{"compound": "niobium vanadium copper germanide (NbVCu2Ge4)", "space_group": "P4mm", "system": "Ta dopant on a vanadium site, substituted fraction x = 1/4", "method": "vdW-DF3-opt1", "average DOS within approximately ±0.4 eV of the Fermi level [states/eV per atom]": 0.323}
{"compound": "W2TiSi2C5", "space_group": "R3m", "system": "In substituting for Si (site 2 of 2), 1 in 8", "method": "r2SCAN+SOC", "average DOS within approximately ±0.4 eV of the Fermi level [states/eV per atom]": 0.342}
{"compound": "Rh8Pt3", "space_group": "C2/m", "system": "Fe substituting for Rh (site 1 of 4), 1 in 24", "method": "HSE12s", "average DOS within approximately ±0.4 eV of the Fermi level [states/eV per atom]": 0.459, "spin polarisation near the Fermi level [%]": -58.78, "total magnetic moment per cell [μB]": 42, "maximum site-projected spin moment [μB]": 3.797}
{"compound": "Ag-In-Ga compound Ag6InGa8", "space_group": "R-3", "system": "neutral vacant Ag site, 30-site supercell", "method": "HSE06", "average DOS within approximately ±0.4 eV of the Fermi level [states/eV per atom]": 0.260}
{"compound": "Sc10Sb5As3Se2", "space_group": "Pm", "method": "LDA", "average DOS within approximately ±0.4 eV of the Fermi level [states/eV per atom]": 0.328}
{"compound": "calcium lanthanum copper silicide (Ca2LaCu4Si4)", "space_group": "C2/m", "method": "r2SCAN", "average DOS within approximately ±0.4 eV of the Fermi level [states/eV per atom]": 0.414}
{"compound": "hafnium tantalum carbide (Hf3Ta4C7)", "space_group": "C2/m", "system": "neutral Ta-on-Hf antisite defect (site 2 of 2), 42-site supercell", "method": "r2SCAN", "average DOS within approximately ±0.4 eV of the Fermi level [states/eV per atom]": 0.242}
{"compound": "indium telluride (In3Te4)", "space_group": "R-3m", "method": "TM", "average DOS within approximately ±0.4 eV of the Fermi level [states/eV per atom]": 0.241}
{"compound": "Sc-Zr compound Sc3Zr", "space_group": "C2/m", "method": "r2SCAN", "average DOS within approximately ±0.4 eV of the Fermi level [states/eV per atom]": 1.498}
{"compound": "Ti-Ta-Ru-Co compound TiTa3RuCo7", "space_group": "R3m", "system": "Pd dopant on a Ru site, substituted fraction x = 1/4", "method": "PBEsol", "average DOS within approximately ±0.4 eV of the Fermi level [states/eV per atom]": 1.399, "spin polarisation near the Fermi level [%]": -8.21, "maximum site-projected spin moment [μB]": 0.460}
{"compound": "Ca-Zn-Sn compound CaZnSn", "space_group": "F-43m", "method": "mTASK", "average DOS within approximately ±0.4 eV of the Fermi level [states/eV per atom]": 0.063}
{"compound": "In2Ga2ZnCuO8", "space_group": "Pm", "method": "PBEsol", "average DOS within approximately ±0.4 eV of the Fermi level [states/eV per atom]": 0.166, "spin polarisation near the Fermi level [%]": -80.60, "maximum site-projected spin moment [μB]": 0.611, "excess enthalpy over a mechanical mixture of R3m InGaZnO4 and R3m InGaCuO4 [meV atom⁻¹]": 10.67}
{"compound": "rhodium nickel tin germanide (Rh8Ni6SnGe)", "space_group": "Cmmm", "method": "PBEsol", "average DOS within approximately ±0.4 eV of the Fermi level [states/eV per atom]": 1.414, "spin polarisation near the Fermi level [%]": -5.83, "isotropic shear modulus μ (Hill approximation) [GPa]": 89.57, "VRH-averaged elastic modulus E [GPa]": 238.6, "largest normal-mode wavenumber at the simulation cell's Brillouin-zone center [1/cm]": 282.9, "maximum site-projected spin moment [μB]": 0.447}
{"compound": "Sr2LaCoMnO7", "space_group": "I4mm", "system": "N dopant on an O site (next to 1 Co and 1 Mn), substituted fraction x = 1/28", "method": "HSE06", "remark": "doubtful: the run may have ended in a false, metastable or unconverged electronic or spin state", "average DOS within approximately ±0.4 eV of the Fermi level [states/eV per atom]": 0.042, "spin polarisation near the Fermi level [%]": 60.24, "total magnetic moment per cell [μB]": 17, "maximum site-projected spin moment [μB]": 2.965}
{"compound": "scandium hafnium silicide (ScHf5Si4)", "space_group": "P4/m", "system": "neutral vacant Si site, 40-site supercell", "method": "mBEEF", "average DOS within approximately ±0.4 eV of the Fermi level [states/eV per atom]": 0.738}
{"compound": "platinum aluminum indium silicide (Pt6Al7InSi)", "space_group": "P1", "method": "PBEsol", "average DOS within approximately ±0.4 eV of the Fermi level [states/eV per atom]": 0.192, "isotropic shear modulus μ (Hill approximation) [GPa]": 73.76, "VRH-averaged elastic modulus E [GPa]": 192.4, "largest normal-mode wavenumber at the simulation cell's Brillouin-zone center [1/cm]": 382.2, "excess enthalpy over a mechanical mixture of R-3 Pt6In8Si and R-3 Pt6Al8Si [meV atom⁻¹]": 16.36, "Poisson's ratio (Voigt–Reuss–Hill average)": 0.304}
{"compound": "Sr-Rh-Pd-In compound Sr2RhPd3In4", "space_group": "C222", "system": "Hg dopant on an In site (site 2 of 3), substituted fraction x = 1/12", "method": "r2SCAN", "average DOS within approximately ±0.4 eV of the Fermi level [states/eV per atom]": 0.484}
{"compound": "Co3BSn", "space_group": "Pm-3m", "system": "neutral B vacancy, 35-atom cell", "method": "r2SCAN", "average DOS within approximately ±0.4 eV of the Fermi level [states/eV per atom]": 0.533, "spin polarisation near the Fermi level [%]": -21.60, "total magnetic moment per cell [μB]": 18, "maximum site-projected spin moment [μB]": 1.045}
{"compound": "Ru-Co-Al compound RuCo2Al3", "space_group": "P4/mmm", "system": "Mn dopant on a Ru site, substituted fraction x = 1/4", "method": "PBEsol", "average DOS within approximately ±0.4 eV of the Fermi level [states/eV per atom]": 0.517, "spin polarisation near the Fermi level [%]": -14.87, "total magnetic moment per cell [μB]": 2.621, "maximum site-projected spin moment [μB]": 2.468}
{"compound": "Mg-Pd-Au-Zn compound MgPdAuZn5", "space_group": "C2/m", "method": "HSE06", "average DOS within approximately ±0.4 eV of the Fermi level [states/eV per atom]": 0.264}
{"compound": "tin cadmium telluride (Sn2CdTe3)", "space_group": "Fmmm", "method": "HSE06", "average DOS within approximately ±0.4 eV of the Fermi level [states/eV per atom]": 0.145}
{"compound": "tantalum niobium molybdenum sulfide (TaNbMo2S8)", "space_group": "Pmm2", "system": "neutral S self-interstitial, 24-site supercell", "method": "OFR2", "average DOS within approximately ±0.4 eV of the Fermi level [states/eV per atom]": 0.223}
{"compound": "TaIrAl", "space_group": "P-62m", "system": "neutral Ta-on-Al antisite, 27-atom cell", "method": "r2SCAN", "average DOS within approximately ±0.4 eV of the Fermi level [states/eV per atom]": 0.455}
{"compound": "Mg-Ti-Cu compound MgTiCu4", "space_group": "P4/mmm", "system": "neutral Mg-on-Ti antisite defect, 24-site supercell", "method": "r2SCAN", "average DOS within approximately ±0.4 eV of the Fermi level [states/eV per atom]": 0.451, "spin polarisation near the Fermi level [%]": 9.12, "maximum site-projected spin moment [μB]": 0.518}